DFT results

Y3Si (Pm-3m) by AM05 => DOS near E$_F$ (about ±0.2 eV) 1.185 states/eV per atom, average electron speed at the Fermi level 3.394 10⁵ m/s